DFT results

HfSiC$_2$ (space group Cm) by PBEsol (remark: without LO-TO splitting) => highest phonon wavenumber at q = 0 (without LO–TO splitting) 772 cm-1
ScHgGaAl (space group Pmmm) by HISS (remark: without LO-TO splitting) => highest phonon wavenumber at q = 0 (without LO–TO splitting) 292 cm-1
Ta$_5$Ru (space group Cmmm), +4.5% uniaxial strain along [100] by r²SCAN (remark: without LO-TO splitting) => highest phonon wavenumber at q = 0 (without LO–TO splitting) 198 cm-1
MgZn3Zr4Rh4 (space group I4mm) by PBEsol (remark: without LO-TO splitting) => highest phonon wavenumber at q = 0 (without LO–TO splitting) 318 cm-1